First-principles data

Crystal, Space group, Theory, Magnetic moment per atom [μ_B/atom]
tetragonal BaLaBi, I4/mmm, r2SCAN+rVV10, 0.28
Zr3Zn2, P42/mnm, DFT (r2SCAN), 0.33
tetragonal Na2BaNp2O7, I4/mmm, DFT (r2SCAN), 0.00
NaFeAuI5, C2/c, r2SCAN+U+rVV10, 0.00